Simulation summary

compound, space group, case, functional, remark, highest phonon wavenumber at q = 0 (without LO–TO splitting) [cm⁻¹]
rhombohedral In2PSb, No. 160, -, PET-OMAD-S+D3(BJ) (machine-learned potential), without LO-TO splitting, 317
cubic TaFeNiAl, No. 216, -, HSE06 hybrid DFT, without LO-TO splitting, 316
TaNi2Cu, Pmmm, -, HSE06 hybrid DFT, without LO-TO splitting, 239
cubic ZrPdCu4, No. 216, -, EAM (force field), without LO-TO splitting, 376
Na2YBiO4, P2/m, -, HSE12, without LO-TO splitting, 497
rhombohedral InAl4P5, No. 160, -, r2SCAN meta-GGA, without LO-TO splitting, 476
tetragonal NaMg2AlTe4, No. 121, at 1.5 GPa, DFT (PBEsol), without LO-TO splitting, 331
CaMgAgGa, F-43m, -, DFT (PBEsol), without LO-TO splitting, 220
trigonal Ru3Ge2, No. 164, -, DFT (PBEsol), without LO-TO splitting, 265
hexagonal Co3Si, No. 194, -1.2% uniaxial strain along [0001], GFN1-xTB (tight binding), without LO-TO splitting, 421
hexagonal Ti6CuSn2, No. 189, -, MACE-MPA-0 (machine-learned potential), without LO-TO splitting, 216
cubic MgRh2Ga, No. 225, -, DFT (PBEsol), without LO-TO splitting, 330
hexagonal Ti4AlO2S, No. 187, -, DFT (PBEsol), without LO-TO splitting, 472
rhombohedral YCd2AsO6, No. 146, -, HSE06 hybrid DFT, without LO-TO splitting, 753
CrO, P42/mmc, -, r2SCAN meta-GGA, not the ground state; without LO-TO splitting, 668
Ge2BiGaTe5, Cm, -, r2SCAN meta-GGA, without LO-TO splitting, 208